Computed values

crystal  space group  case  functional  density of states within about 0.2 eV of the Fermi level [states/eV per atom]
V2RhPt3 (110) surface  Pmm2, #25  8.7 Å thick  r2SCAN  1.019